Computed values

rev-vdW-DF2 run on boron incorporated at one Si lattice site 4.4 Å beneath the Si-terminated (111) surface of TiSi2 (C54), indices refer to a cell with a < b < c (remark: the clean surface is partly reconstructed) finished: Δz of B from the topmost clean-surface atoms (positive outward) = -4.67 Å, deviation of the boron atom from the regular lattice position = 0.29 Å, minimum B–Si interatomic distance = 2.25 Å, minimum B–Ti interatomic distance = 2.42 Å, B Bader charge = -0.89 e, max. host atom displacement = 0.43 Å